Calculated properties

1. H₂MnO₂, freestanding sheet, +1% equibiaxial in-plane strain: PBEsol (remark: without LO-TO splitting) highest Γ-point phonon frequency 3733 cm⁻¹
2. tetragonal ZnSnO₂ (P4mm, No. 99): LDA (remark: without LO-TO splitting) highest Γ-point phonon frequency 548 cm⁻¹